{"formula": "CuPt-ordered InGaP2", "sg": "R3m", "xc": "r2SCAN meta-GGA", "In 5s orbital occupancy per atom": 1.0, "barycentre of the filled part of the In 5s band referenced to the valence band edge E_v [eV]": -6.21, "In 5p orbital occupancy per atom": 1.7, "Ga 4s orbital occupancy per atom": 1.0, "barycentre of the filled part of the Ga 4s band referenced to the valence band edge E_v [eV]": -7.14, "Ga 4p orbital occupancy per atom": 1.8}
{"formula": "Rh2PdSb", "sg": "P4/mmm", "xc": "r2SCAN meta-GGA", "avg. Bader charge (Rh) [e]": -0.25, "avg. Bader charge (Pd) [e]": -0.21, "avg. Bader charge (Sb) [e]": 0.71}
{"formula": "Fr2KScCl6", "sg": "Fm-3m", "xc": "HSE06 hybrid DFT", "calculated E_gap [eV]": 5.69}
{"formula": "SrAgZn2F8", "sg": "I-4", "xc": "r2SCAN meta-GGA", "band-gap shift per unit pressure [meV/GPa]": -0.5, "calculated derivative of the band gap with respect to ln V [eV]": 0.04, "calculated direct-gap volume deformation potential a_V [eV]": 0.29, "volume scaling exponent of the magnetic moment": 0.03, "bulk modulus of elasticity [GPa]": 67.1}